Simulation summary

According to derived from HSE06 and from an estimate of the branch point (r2SCAN), BaS3 (P-42_1m) has a shifted height of the branch point above the valence-band top of 0.967 eV.
At the derived from HSE06 and from an estimate of the branch point (r2SCAN) level, Tl3In5Se8 (P422) shows a shifted height of the branch point above the valence-band top of 0.454 eV.
At the derived from HSE06 and from an estimate of the branch point (r2SCAN) level, Ba2S3 (I4_1md) shows a shifted height of the branch point above the valence-band top of 1.587 eV.
At the derived from HSE06 and from an estimate of the branch point (r2SCAN+rVV10) level, BeGeAs2 (I-42d) shows a shifted height of the branch point above the valence-band top of 0.198 eV.
At the derived from HSE06 and from an estimate of the branch point (r2SCAN) level, BaAs2P (C2/m) shows a shifted height of the branch point above the valence-band top of 0.278 eV.
According to derived from HSE06 and from an estimate of the branch point (r2SCAN), BaZnOS (Cmcm) has a shifted height of the branch point above the valence-band top of 1.966 eV.
According to derived from HSE06 and from an estimate of the branch point (r2SCAN), InO (I4/mmm) has a shifted height of the branch point above the valence-band top of 1.232 eV.
At the derived from HSE06 and from an estimate of the branch point (r2SCAN+rVV10) level, BaCdS2 (Pnma) shows a shifted height of the branch point above the valence-band top of 1.620 eV.